According to SCAN+rVV10, a (100)-oriented surface of orthorhombic CdPb2S3 (No. 44) (8.4 Å thin film) (remark: doubtful: it includes the strain energy of another functional's geometry) has a surface energy of 0.40 J/m2.